SnGe2Si2 [C2/m] was studied in HSE06 hybrid DFT, where its shortest distance between two atoms other than H equals 2.354 Å.
ordered Si0.5Ge0.25Sn0.25 [P2/m, monoclinic] was studied in r2SCAN meta-GGA, where its shortest distance between two atoms other than H equals 2.418 Å.